Calculated properties

We ran r2SCAN meta-GGA on LaCeAsO2 (space group I4mm) and found that its cohesive energy is 6.26 eV/atom and its density is 6.66 g/cm³.

When CsAcCdTe3 (cesium actinium cadmium telluride) (space group Cmcm) is calculated with r²SCAN+rVV10, the electrons per atom (filled shells, Cs 5p) is 6.0, the band centre from the valence band top (filled shells, Cs 5p) is -8.09 eV, the electrons per atom (filled shells, Cd 4d) is 10, the band centre from the valence band top (filled shells, Cd 4d) is -8.20 eV, the electrons per atom (filled shells, Ac 6d) is 1.9 and the electrons per atom (filled shells, Ac 5f) is 0.5.